DFT results

PET-MAD-S 1.6 (machine-learned potential) gives Ag substituting for Ti in Ti4O5 in I4/m (1 in 16) a substitution energy of 4.24 eV.